DFT results

initially bare tetragonal SrTiO3(001), SrO-ended, after adsorbing 9.9 HCl per nm², removal of one surface atom as H2O(g), 1.21 nm² cell | RPBE//r2SCAN+rVV10 (remark: not checked against measurements; a rebuilt layer, which a real surface needn't reach; an upper bound) | energy cost of removal at the easiest site found, with any ligands abstracted from the surface 0.83 eV
reconstructed α-cristobalite SiO2(101) bearing NH2, after adsorption of 4.9 HF/nm², removal of one surface atom as H2O(g), surface area of 1.63 nm² per cell | rev-vdW-DF2//r2SCAN+rVV10 (remark: not checked against measurements; an upper bound; the surface is metastable, as it has a lower form) | energy cost of removal at the easiest site found, with any ligands abstracted from the surface 3.91 eV
clean p(2×2)-reconstructed Si(100) surface with asymmetric (buckled) dimers after uptake of 5.1 HBr/nm², removal of one surface atom as SiBr2(g), surface area of 1.18 nm² per cell | HSE06//r2SCAN+rVV10 (remark: not checked against measurements; a rebuilt layer, which a real surface needn't reach; an upper bound) | energy cost of removal at the easiest site found, with any ligands abstracted from the surface 1.50 eV
H-covered GaAs(110) at a coverage of 3.0 H atoms/nm², starting from the clean surface, removal of one surface atom as GaH3(g), surface area of 1.35 nm² per cell | HSE06//r2SCAN+rVV10 (remark: not checked against measurements; an upper bound) | energy cost of removal at the easiest site found, with any ligands abstracted from the surface 3.85 eV
H-terminated 4H-SiC(000-1) (one H per top C) with 9.2 H per nm² replaced by F, removal of one surface atom as SiF(g), surface area of 0.98 nm² per cell | HSE06//r2SCAN+rVV10 (remark: not checked against measurements; a rebuilt layer, which a real surface needn't reach; an upper bound; on the hexagonally stacked one of this polytype's two terraces; this coverage is unstable against its neighbours, or a lower structure was missed) | energy cost of removal at the easiest site found, with any ligands abstracted from the surface 7.53 eV
Ge(111), with one Cl on each top Ge atom, after adsorbing 1.6 Cl per nm², removal of one surface atom as GeCl4(g), 1.25 nm² cell | RPBE//r2SCAN+rVV10 (remark: not checked against measurements; a rebuilt layer, which a real surface needn't reach; an upper bound) | energy cost of removal at the easiest site found, with any ligands abstracted from the surface -0.66 eV
initially adsorbate-free β-Si3N4(0001) surface in a rearranged configuration, at an adsorbed HF loading of 4.7/nm², removal of one surface atom as SiF4(g), surface area of 1.50 nm² per cell | r2SCAN+rVV10 (remark: not checked against measurements; a rebuilt layer, which a real surface needn't reach; an upper bound) | energy cost of removal at the easiest site found, with any ligands abstracted from the surface 9.45 eV